We ran r2SCAN meta-GGA on Ti2GaAs3 (P-6m2) and found that its electronic density of states near the Fermi level (within about 0.4 eV) is 0.415 states/eV per atom.